Q: What does DFT-HSE06 give for a Si atom (bonded to 1 H at 1.48 Å and 3 C at 1.87 to 1.90 Å; bonded to the added H; 0.7 Å into the 4H-SiC from the interface at the Si face (0001) of 4H-SiC) at an O vacancy with added 2 H (charge 0; 1.3 Å into the amorphous SiO2 from the interface at the Si face (0001) of 4H-SiC) in a stack of nitrogen-containing SiO2 on the ±(0001) surfaces of 4H-SiC (remark: one small model of the interface)?
A: The IAO partial charge on Si in the ground state is 0.90 e.